Relaxed structures from a DFT study of interstitial N at the C core of the Frank partial of vacancy type in SiC (P63mc)

They can include metastable forms and reference structures, such as a clean host or a free molecule. Learned potentials proposed many of the starting structures, and made any amorphous part.

The defect in the dipole's cell (C360NSi360, charge +1), relaxed in r2SCAN:
721
Lattice="15.9459 -19.0004 0.0069 16.0182 19.0004 0.1043 0 0 12.3107" pbc="T T T"
C 15.937 -9.072 0.032
Si 19.473 -8.428 0.049
Si 10.681 -5.606 0.026
C 21.253 -8.989 0.052
C 14.204 -6.493 0.051
C 19.485 -6.542 0.071
Si 15.99 -5.931 0.068
Si 21.24 -5.862 0.074
C 16.041 -4.061 0.103
C 21.258 -3.997 0.094
C 10.741 -3.747 0.077
Si 12.577 -3.358 0.103
Si 17.805 -3.437 0.109
C 17.883 -1.565 0.148
Si 21.363 -0.912 0.15
C 8.942 2.822 0.098
Si 10.717 3.733 0.14
Si 21.244 3.991 0.146
Si 16.029 4.055 0.149
C 10.673 5.591 0.109
Si 7.104 5.758 0.065
C 16.005 5.928 0.121
C 21.27 5.852 0.107
Si 12.45 6.369 0.115
Si 17.766 6.572 0.115
C 7.122 7.659 0.063
C 12.464 8.248 0.094
C 17.766 8.466 0.092
Si 10.657 8.68 0.085
Si 15.989 9.079 0.091
C 10.663 10.561 0.065
C 12.729 -1.531 0.182
Si 11.03 -0.906 0.228
Si 16.145 -0.938 0.157
C 16.127 0.927 0.188
Si 14.393 1.544 0.199
Si 19.54 1.552 0.219
C 14.289 3.403 0.155
C 19.488 3.423 0.154
C 11.011 0.887 0.256
C 21.275 0.917 0.302
Si 9.186 0.985 0.366
C 25.255 0.462 1.346
Si 4.466 -2.284 1.439
C 4.403 -0.324 1.41
Si 0.763 0.332 1.44
Si 6.159 0.369 1.356
C 16.763 -16.745 1.479
C 18.602 -14.185 1.527
C 13.225 -14.037 1.504
Si 15.021 -13.484 1.517
C 15.038 -11.568 1.545
C 9.727 -11.102 1.521
Si 13.283 -10.826 1.538
C 7.947 -8.394 1.507
Si 11.52 -8.162 1.544
C 6.174 -5.682 1.486
Si 7.991 -5.281 1.489
C 8.039 -3.398 1.46
C 2.637 -2.891 1.45
Si 24.231 -1.103 1.539
C 30.879 -0.303 1.544
Si 27.179 0.532 1.481
C 6.271 2.342 1.516
Si 2.634 2.897 1.486
Si 20.385 -13.49 1.557
C 20.393 -11.571 1.577
Si 18.6 -10.985 1.564
C 18.598 -9.089 1.582
C 13.269 -8.935 1.557
C 23.925 -8.747 1.6
Si 16.831 -8.454 1.578
Si 22.12 -8.301 1.596
C 16.85 -6.566 1.604
C 22.122 -6.435 1.61
C 11.533 -6.283 1.565
Si 18.616 -5.934 1.613
Si 13.352 -5.843 1.594
Si 23.869 -5.709 1.6
C 18.654 -4.062 1.641
C 13.414 -3.994 1.64
C 23.848 -3.889 1.598
Si 15.197 -3.423 1.649
Si 20.403 -3.403 1.641
Si 9.847 -3.048 1.617
Si 25.501 -2.976 1.593
C 29.11 -2.933 1.569
C 27.357 2.521 1.566
Si 29.177 3.028 1.58
Si 8.004 3.297 1.633
Si 23.871 3.8 1.578
C 8.015 5.207 1.612
C 23.927 5.646 1.59
Si 25.748 6 1.604
Si 9.767 6.092 1.642
Si 20.41 6.509 1.644
C 9.793 7.975 1.625
Si 7.979 8.377 1.604
C 15.12 8.421 1.633
C 20.415 8.392 1.624
Si 23.991 8.716 1.612
Si 13.326 8.939 1.629
Si 18.654 9.08 1.626
C 13.319 10.839 1.607
C 18.644 10.982 1.608
Si 11.511 11.297 1.601
Si 22.202 11.406 1.607
Si 16.859 11.636 1.605
C 11.498 13.213 1.589
C 16.847 13.561 1.586
Si 13.219 14.088 1.582
Si 18.644 14.182 1.582
Si 14.969 16.757 1.559
C 15.291 -1.558 1.696
C 20.497 -1.542 1.682
Si 13.568 -0.925 1.721
Si 18.739 -0.936 1.691
C 13.554 0.918 1.739
C 18.697 0.928 1.748
Si 16.96 1.562 1.726
C 11.661 3.304 1.688
C 16.891 3.438 1.691
C 22.087 3.361 1.689
Si 13.4 3.982 1.686
Si 18.638 4.056 1.688
C 13.362 5.833 1.657
C 18.635 5.933 1.657
Si 15.119 6.534 1.655
C 9.95 -1.204 1.775
Si 11.808 1.49 1.784
Si 22.166 1.516 1.879
C 8.754 -0.081 2.005
C 7.268 -0.563 2.526
Si 24.474 1.276 2.831
Si 7.181 -2.518 2.9
C 14.028 -16.69 3.011
Si 15.855 -16.091 3.023
Si 12.374 -13.299 3.047
C 8.848 -5.975 3.038
Si 5.316 -4.95 3.015
C 5.349 -2.997 2.979
C 1.681 -0.317 2.978
C 28.052 -0.27 3.044
Si 3.499 0.323 2.962
C 3.55 2.256 3.022
C 15.902 -14.167 3.052
Si 17.697 -13.544 3.069
C 17.711 -11.628 3.096
C 12.38 -11.386 3.073
Si 15.937 -10.966 3.089
Si 21.26 -10.875 3.123
Si 10.634 -10.577 3.064
C 15.937 -9.072 3.11
C 21.254 -8.991 3.13
C 10.603 -8.688 3.076
Si 14.182 -8.37 3.103
Si 19.475 -8.429 3.127
Si 24.799 -8.04 3.14
Si 8.853 -7.868 3.05
C 14.206 -6.493 3.13
C 19.487 -6.543 3.148
C 24.803 -6.17 3.138
Si 15.991 -5.931 3.146
Si 10.674 -5.59 3.102
Si 26.524 -5.268 3.135
Si 22.996 -3.315 3.136
C 26.496 -3.339 3.129
Si 28.157 -2.334 3.103
C 23.16 -1.419 3.11
Si 29.946 0.358 3.08
Si 5.354 2.957 3.055
C 24.691 3.093 3.096
Si 26.536 3.324 3.114
C 5.359 4.899 3.091
C 26.594 5.246 3.138
Si 7.106 5.749 3.143
Si 23.069 6.328 3.141
C 7.123 7.654 3.14
C 23.073 8.202 3.149
C 10.663 10.56 3.142
C 21.304 10.846 3.149
C 15.975 10.983 3.147
Si 14.175 11.552 3.143
Si 19.539 11.588 3.145
C 14.149 13.494 3.124
C 19.532 13.511 3.125
Si 15.93 14.189 3.121
C 15.902 16.119 3.101
Si 17.722 16.756 3.094
Si 21.241 -5.862 3.152
C 16.042 -4.061 3.181
C 21.259 -3.997 3.171
C 10.726 -3.723 3.152
Si 17.805 -3.437 3.186
Si 12.564 -3.347 3.181
C 17.881 -1.564 3.225
Si 16.143 -0.936 3.234
Si 21.364 -0.912 3.227
C 8.968 2.851 3.189
C 14.285 3.405 3.23
C 19.488 3.423 3.231
Si 10.721 3.737 3.22
Si 21.244 3.991 3.224
Si 16.026 4.056 3.224
C 10.679 5.595 3.187
C 16.004 5.929 3.198
C 21.27 5.852 3.185
Si 12.452 6.371 3.192
Si 17.766 6.572 3.192
C 12.465 8.249 3.172
C 17.766 8.466 3.169
Si 10.657 8.679 3.162
Si 21.319 8.954 3.159
Si 15.989 9.079 3.168
C 12.694 -1.519 3.254
Si 10.981 -0.884 3.298
C 16.121 0.929 3.261
Si 14.384 1.547 3.271
Si 19.541 1.553 3.296
C 11.031 0.905 3.352
C 21.276 0.917 3.379
Si 9.211 1.01 3.453
Si 6.315 0.253 4.327
C 4.467 -0.346 4.445
C 25.255 0.462 4.424
Si 7.975 -5.231 4.547
C 8.003 -3.316 4.49
C 2.627 -2.896 4.531
Si 4.452 -2.301 4.51
Si 0.761 0.33 4.521
C 16.761 -16.746 4.559
C 18.601 -14.186 4.605
C 13.224 -14.037 4.582
Si 15.019 -13.484 4.594
Si 20.387 -13.495 4.633
C 15.036 -11.567 4.622
C 9.726 -11.103 4.599
Si 18.6 -10.985 4.641
Si 13.281 -10.825 4.616
C 13.268 -8.934 4.634
C 7.944 -8.393 4.586
Si 11.518 -8.156 4.62
C 11.531 -6.274 4.638
C 6.169 -5.673 4.561
C 29.11 -2.934 4.647
Si 24.231 -1.103 4.617
C 30.877 -0.304 4.625
Si 27.178 0.532 4.56
C 6.323 2.302 4.564
C 27.356 2.521 4.644
Si 2.634 2.894 4.562
Si 14.968 16.756 4.638
C 20.394 -11.573 4.654
C 18.599 -9.089 4.659
C 23.925 -8.748 4.678
Si 16.832 -8.454 4.655
Si 22.12 -8.3 4.673
C 16.852 -6.567 4.68
C 22.122 -6.434 4.687
Si 18.617 -5.934 4.69
Si 13.35 -5.839 4.669
Si 23.87 -5.709 4.678
C 18.656 -4.063 4.717
C 13.411 -3.989 4.713
C 23.849 -3.889 4.675
Si 15.195 -3.421 4.724
Si 20.405 -3.402 4.718
Si 9.824 -3.022 4.688
Si 25.501 -2.976 4.671
Si 29.175 3.028 4.658
Si 8.023 3.307 4.705
Si 23.871 3.8 4.656
C 8.019 5.214 4.693
C 23.926 5.646 4.668
C 13.365 5.837 4.736
C 18.635 5.933 4.734
Si 25.747 6 4.682
Si 9.771 6.094 4.719
Si 15.121 6.536 4.733
Si 20.41 6.509 4.722
C 9.794 7.977 4.703
Si 7.98 8.375 4.681
C 15.121 8.422 4.711
C 20.414 8.392 4.702
Si 23.99 8.717 4.691
Si 13.327 8.94 4.707
Si 18.653 9.079 4.704
C 13.319 10.84 4.685
C 18.642 10.979 4.687
Si 11.511 11.297 4.679
Si 22.203 11.412 4.685
Si 16.858 11.635 4.684
C 11.498 13.212 4.667
C 16.843 13.558 4.664
Si 13.218 14.088 4.66
Si 18.639 14.176 4.66
C 15.284 -1.556 4.768
C 20.498 -1.542 4.758
Si 13.557 -0.921 4.79
Si 18.742 -0.936 4.766
C 13.565 0.922 4.82
C 18.697 0.929 4.822
Si 16.96 1.563 4.799
C 11.669 3.312 4.77
C 16.89 3.439 4.766
C 22.086 3.361 4.767
Si 13.404 3.987 4.765
Si 18.637 4.057 4.765
C 9.95 -1.188 4.87
Si 11.826 1.499 4.864
Si 22.165 1.516 4.957
C 8.76 -0.079 5.112
C 7.278 -0.557 5.682
Si 24.473 1.276 5.91
Si 7.182 -2.511 5.985
C 1.705 -0.318 6.045
Si 3.546 0.318 6.016
C 14.026 -16.689 6.088
Si 15.852 -16.09 6.099
C 15.9 -14.166 6.129
Si 17.695 -13.542 6.143
Si 12.373 -13.298 6.125
Si 10.633 -10.575 6.14
C 10.6 -8.684 6.15
Si 8.849 -7.856 6.122
C 8.839 -5.951 6.102
Si 5.315 -4.946 6.093
C 5.348 -2.997 6.058
C 28.052 -0.27 6.122
C 3.566 2.25 6.088
Si 5.379 2.927 6.11
C 17.709 -11.626 6.172
C 12.379 -11.385 6.15
Si 15.936 -10.965 6.166
Si 21.26 -10.871 6.197
C 15.937 -9.072 6.187
C 21.254 -8.988 6.206
Si 14.182 -8.37 6.178
Si 19.475 -8.428 6.204
Si 24.799 -8.039 6.218
C 14.207 -6.494 6.202
C 19.486 -6.542 6.226
C 24.803 -6.169 6.216
Si 15.992 -5.931 6.221
Si 21.241 -5.862 6.229
Si 10.671 -5.582 6.173
Si 26.524 -5.268 6.213
C 21.259 -3.997 6.249
C 10.72 -3.715 6.22
Si 22.996 -3.315 6.213
C 26.496 -3.339 6.207
Si 28.158 -2.333 6.181
C 23.159 -1.419 6.188
Si 29.945 0.358 6.158
C 24.691 3.093 6.174
Si 26.535 3.324 6.192
C 5.367 4.887 6.159
C 26.594 5.246 6.216
Si 7.107 5.75 6.219
Si 23.068 6.327 6.219
C 7.122 7.655 6.219
C 23.072 8.201 6.226
C 17.766 8.466 6.248
Si 10.658 8.68 6.239
Si 21.319 8.956 6.237
Si 15.99 9.079 6.246
C 10.663 10.561 6.22
C 21.304 10.849 6.226
C 15.975 10.983 6.226
Si 14.175 11.552 6.221
Si 19.539 11.589 6.223
C 14.149 13.494 6.202
C 19.532 13.511 6.203
Si 15.93 14.19 6.2
C 15.903 16.12 6.18
Si 17.724 16.756 6.172
C 16.045 -4.062 6.253
Si 17.807 -3.437 6.261
Si 12.563 -3.344 6.253
C 17.886 -1.564 6.298
C 12.699 -1.517 6.332
Si 16.149 -0.936 6.304
Si 21.364 -0.912 6.304
C 16.131 0.929 6.337
Si 14.398 1.549 6.345
C 8.979 2.859 6.271
C 14.289 3.407 6.308
C 19.487 3.423 6.309
Si 10.729 3.744 6.3
Si 21.243 3.991 6.301
Si 16.029 4.057 6.302
C 10.682 5.6 6.267
C 16.005 5.93 6.276
C 21.27 5.851 6.262
Si 12.454 6.373 6.27
Si 17.767 6.573 6.27
C 12.466 8.251 6.25
Si 10.987 -0.879 6.376
C 11.046 0.911 6.434
Si 19.539 1.552 6.373
C 21.275 0.917 6.457
Si 9.232 1.026 6.534
Si 6.335 0.254 7.404
C 4.483 -0.343 7.521
C 25.254 0.463 7.502
C 16.764 -16.744 7.63
C 6.171 -5.671 7.639
Si 7.978 -5.229 7.624
C 8.007 -3.311 7.575
C 2.633 -2.893 7.611
Si 4.46 -2.298 7.588
Si 0.772 0.332 7.589
Si 27.178 0.532 7.637
C 6.327 2.311 7.643
Si 2.636 2.897 7.626
C 18.601 -14.183 7.675
C 13.224 -14.036 7.659
Si 15.02 -13.483 7.672
Si 20.382 -13.483 7.693
C 15.037 -11.567 7.7
C 20.391 -11.566 7.724
C 9.726 -11.102 7.675
Si 18.598 -10.982 7.716
Si 13.282 -10.825 7.693
C 18.597 -9.087 7.736
C 13.269 -8.935 7.71
Si 16.83 -8.453 7.732
C 7.944 -8.392 7.658
Si 11.52 -8.16 7.692
C 11.535 -6.281 7.704
Si 13.354 -5.843 7.741
Si 25.501 -2.975 7.748
C 29.112 -2.933 7.725
Si 24.231 -1.103 7.695
C 30.883 -0.303 7.699
C 27.356 2.521 7.721
Si 29.175 3.029 7.735
Si 23.871 3.8 7.734
C 23.926 5.646 7.746
C 11.498 13.213 7.745
C 16.845 13.56 7.742
Si 13.219 14.089 7.738
Si 18.642 14.178 7.738
Si 14.971 16.758 7.716
C 23.925 -8.745 7.755
Si 22.12 -8.299 7.751
C 16.85 -6.565 7.758
C 22.122 -6.433 7.765
Si 18.616 -5.934 7.768
Si 23.869 -5.709 7.756
C 18.655 -4.062 7.795
C 13.42 -3.994 7.779
C 23.848 -3.889 7.753
Si 15.202 -3.423 7.795
Si 20.404 -3.402 7.796
Si 9.832 -3.028 7.763
C 15.303 -1.558 7.838
C 20.497 -1.542 7.837
Si 18.74 -0.936 7.844
Si 8.022 3.308 7.78
C 16.891 3.438 7.845
C 22.086 3.361 7.845
Si 13.411 3.989 7.844
Si 18.638 4.057 7.843
C 8.02 5.215 7.774
C 13.367 5.839 7.814
C 18.635 5.933 7.813
Si 25.747 6.001 7.759
Si 9.771 6.096 7.797
Si 15.123 6.537 7.811
Si 20.41 6.509 7.799
C 9.794 7.978 7.781
Si 7.98 8.379 7.758
C 15.121 8.423 7.79
C 20.414 8.393 7.779
Si 23.99 8.718 7.765
Si 13.328 8.941 7.785
Si 18.653 9.08 7.783
C 13.32 10.841 7.764
C 18.643 10.98 7.766
Si 11.511 11.298 7.757
Si 22.204 11.414 7.762
Si 16.859 11.636 7.762
Si 13.585 -0.923 7.854
C 13.585 0.921 7.893
C 18.697 0.928 7.902
Si 11.854 1.506 7.933
Si 16.961 1.562 7.879
C 11.676 3.316 7.851
C 9.959 -1.193 7.952
Si 22.164 1.516 8.035
C 8.769 -0.094 8.218
C 7.288 -0.533 8.795
Si 24.473 1.276 8.987
C 5.361 -2.99 9.14
Si 7.194 -2.511 9.081
C 1.705 -0.312 9.119
Si 3.536 0.331 9.079
C 14.029 -16.689 9.165
Si 15.856 -16.09 9.174
C 15.903 -14.166 9.206
Si 17.698 -13.542 9.219
Si 12.374 -13.298 9.202
C 17.712 -11.626 9.249
C 12.38 -11.386 9.228
Si 15.937 -10.965 9.244
Si 10.635 -10.576 9.217
C 10.605 -8.687 9.226
Si 8.854 -7.867 9.194
C 8.852 -5.973 9.168
Si 10.684 -5.604 9.24
Si 5.322 -4.944 9.173
C 28.054 -0.269 9.199
Si 29.949 0.359 9.234
C 3.559 2.266 9.155
Si 5.349 2.996 9.153
C 5.354 4.924 9.219
Si 21.257 -10.871 9.274
C 15.937 -9.072 9.264
C 21.252 -8.988 9.284
Si 14.181 -8.37 9.256
Si 19.473 -8.427 9.282
Si 24.799 -8.039 9.295
C 14.205 -6.493 9.281
C 19.485 -6.541 9.304
C 24.803 -6.169 9.294
Si 15.99 -5.931 9.299
Si 21.24 -5.862 9.307
Si 26.524 -5.268 9.291
C 16.042 -4.061 9.333
C 21.258 -3.997 9.327
C 10.75 -3.747 9.275
Si 12.585 -3.357 9.321
Si 17.806 -3.437 9.34
Si 22.996 -3.315 9.291
C 26.496 -3.338 9.285
Si 28.158 -2.333 9.259
C 23.159 -1.419 9.265
C 24.691 3.094 9.251
Si 26.536 3.325 9.27
C 26.594 5.246 9.294
C 10.681 5.6 9.345
Si 7.102 5.764 9.291
C 21.27 5.852 9.34
Si 23.069 6.328 9.296
Si 12.455 6.374 9.348
Si 17.767 6.573 9.348
C 7.121 7.663 9.294
C 23.073 8.202 9.303
C 12.465 8.251 9.328
C 17.766 8.466 9.326
Si 10.658 8.682 9.317
Si 21.319 8.956 9.314
Si 15.99 9.08 9.325
C 10.663 10.562 9.298
C 21.305 10.849 9.303
C 15.976 10.985 9.305
Si 14.176 11.553 9.299
Si 19.541 11.591 9.301
C 14.151 13.496 9.281
C 19.537 13.516 9.281
Si 15.933 14.192 9.278
C 15.909 16.123 9.259
Si 17.733 16.761 9.251
C 17.885 -1.565 9.379
C 12.751 -1.532 9.389
Si 11.065 -0.894 9.413
Si 16.148 -0.938 9.385
Si 21.363 -0.912 9.382
C 16.13 0.927 9.419
Si 14.397 1.546 9.429
C 8.98 2.854 9.357
C 14.289 3.405 9.389
C 19.487 3.422 9.387
Si 10.738 3.747 9.381
Si 21.244 3.991 9.379
Si 16.03 4.056 9.382
C 16.005 5.929 9.354
C 11.088 0.899 9.495
C 21.275 0.917 9.535
Si 19.539 1.552 9.452
Si 9.302 1.039 9.573
Si 6.217 0.512 10.495
C 8.065 -3.382 10.632
C 4.468 -0.302 10.597
C 25.255 0.462 10.579
C 16.765 -16.744 10.708
C 13.225 -14.037 10.737
Si 15.022 -13.484 10.749
C 7.948 -8.393 10.736
C 6.18 -5.675 10.715
Si 7.999 -5.271 10.69
C 2.652 -2.879 10.692
Si 4.49 -2.273 10.667
Si 0.77 0.334 10.666
Si 27.179 0.532 10.714
C 6.269 2.435 10.684
Si 2.637 2.899 10.706
C 18.603 -14.183 10.755
Si 20.384 -13.486 10.778
C 15.038 -11.568 10.777
C 20.393 -11.569 10.806
C 9.728 -11.102 10.753
Si 18.599 -10.983 10.795
Si 13.283 -10.826 10.771
C 18.597 -9.088 10.814
C 13.27 -8.935 10.789
C 23.925 -8.745 10.833
Si 16.83 -8.453 10.81
Si 22.119 -8.3 10.829
Si 11.52 -8.161 10.773
C 16.849 -6.565 10.836
C 22.121 -6.434 10.843
C 11.533 -6.281 10.789
Si 18.615 -5.934 10.846
Si 13.352 -5.844 10.823
Si 23.869 -5.709 10.834
C 23.848 -3.889 10.831
Si 9.898 -3.101 10.821
Si 25.501 -2.976 10.826
C 29.111 -2.932 10.802
Si 24.23 -1.103 10.772
C 30.883 -0.302 10.776
C 27.358 2.522 10.799
Si 29.177 3.028 10.812
Si 23.871 3.8 10.811
C 8.015 5.226 10.845
C 23.927 5.646 10.823
Si 25.748 6.001 10.837
Si 7.978 8.38 10.837
Si 23.992 8.717 10.843
C 13.319 10.84 10.841
C 18.645 10.983 10.844
Si 11.511 11.298 10.835
Si 22.205 11.41 10.839
Si 16.861 11.639 10.84
C 11.499 13.213 10.823
C 16.851 13.565 10.821
Si 13.219 14.089 10.816
Si 18.651 14.188 10.816
Si 14.971 16.758 10.793
C 18.653 -4.062 10.874
C 13.416 -3.994 10.866
Si 15.2 -3.424 10.878
Si 20.403 -3.403 10.874
C 15.298 -1.559 10.924
C 20.497 -1.542 10.915
Si 13.576 -0.928 10.945
Si 18.739 -0.937 10.924
Si 8.006 3.333 10.852
C 11.673 3.308 10.931
C 16.891 3.437 10.924
C 22.086 3.361 10.922
Si 13.408 3.986 10.924
Si 18.638 4.056 10.921
C 13.365 5.835 10.892
C 18.636 5.932 10.89
Si 9.768 6.099 10.874
Si 15.121 6.535 10.889
Si 20.41 6.509 10.877
C 9.793 7.979 10.858
C 15.12 8.422 10.867
C 20.415 8.392 10.856
Si 13.327 8.94 10.863
Si 18.654 9.08 10.86
C 10.128 -1.284 10.962
C 13.575 0.915 10.98
C 18.697 0.928 10.981
Si 11.841 1.495 11.024
Si 16.961 1.561 10.959
Si 22.165 1.516 11.113
C 8.958 -0.361 11.157
C 7.822 -0.852 11.815
N 6.854 0.104 12.068
Si 24.474 1.276 12.065
C 14.029 -16.689 12.242
Si 5.334 -4.945 12.249
C 5.413 -2.958 12.217
Si 7.313 -2.686 12.188
C 1.695 -0.313 12.2
Si 3.516 0.336 12.18
C 3.555 2.265 12.245
Si 15.856 -16.09 12.253
C 15.903 -14.167 12.284
Si 17.699 -13.543 12.3
Si 12.375 -13.299 12.28
C 17.712 -11.627 12.328
C 12.381 -11.386 12.306
Si 15.937 -10.966 12.322
Si 10.635 -10.577 12.296
C 10.605 -8.688 12.307
Si 14.181 -8.37 12.335
Si 8.854 -7.87 12.278
C 8.849 -5.975 12.261
Si 28.158 -2.333 12.336
C 23.159 -1.419 12.343
C 28.054 -0.269 12.276
Si 29.948 0.359 12.311
Si 5.348 2.98 12.275
C 24.691 3.094 12.329
Si 26.536 3.325 12.347
C 5.358 4.911 12.318
C 15.907 16.123 12.334
Si 17.729 16.76 12.327
Si 21.258 -10.873 12.355
Si 24.799 -8.039 12.374
C 24.803 -6.169 12.371
Si 26.524 -5.268 12.368
Si 22.996 -3.315 12.369
C 26.496 -3.339 12.362
C 26.595 5.246 12.371
Si 23.069 6.328 12.374
C 23.074 8.202 12.381
Si 21.319 8.954 12.391
C 21.306 10.846 12.38
C 15.976 10.984 12.381
Si 14.175 11.553 12.376
Si 19.544 11.592 12.378
C 14.151 13.495 12.357
C 19.545 13.523 12.359
Si 15.932 14.192 12.355
